At the DFT-PBEsol level, the band of the bend of OH bonded to Si (one mode per cell) at the reacting site after the step O-HfCl3* + MeOH → O-HfCl2(OMe)* + HCl (earlier: HfCl4 binds at O-H and loses Cl as HCl) on hydroxylated (101) face of α-cristobalite SiO$_{2}$ with 4.9 OH nm⁻² present as single silanols (supercell cross-section 1.6 nm²) (remark: such values missed their lab check in r2SCAN+rVV10; the product may have lower forms) shows a harmonic vibrational frequency of 1053 cm⁻¹.